| formula | symmetry | case | functional | remark | ²⁷Al isotropic hyperfine coupling constant [MHz] | b(²⁷Al) = (A∥ − A_iso)/2 [MHz] |
|---|---|---|---|---|---|---|
| wurtzite AlN | P63mc | S on N's site next to a vacancy of N, charge +1, spin 1/2, about C1 symmetry, nucleus: Al with 3 N at 1.87 to 1.89 Å, 3.12 Å from the atom with the most spin | HSE06 | the isotropic part lacks core polarization | 158 | 13.5 |
| alpha-Al2O3 | R-3c | Sc on Al's site, charge +1, spin 1/2, about C1 symmetry, nucleus: Al with 5 O at 1.78 to 1.97 Å, 2.4 Å from the atom with the most spin | HSE06 | the isotropic part lacks core polarization | -12.1 | 0.73 |